{"formula": "Mg3Cd2ZnO6", "sg": "Amm2", "xc": "r²SCAN+rVV10", "effective mass of electrons [m0]": 0.29}
{"formula": "Al2MgSe4", "sg": "P-42m, #111", "xc": "r²SCAN+D4", "effective mass of electrons [m0]": 0.24}
{"formula": "AgCOP", "sg": "P2_1/m, #11", "xc": "DFT-LDA", "effective mass of electrons [m0]": 0.49}
{"formula": "AtH4N", "sg": "Imm2, #44", "xc": "N12", "effective mass of electrons [m0]": 0.31}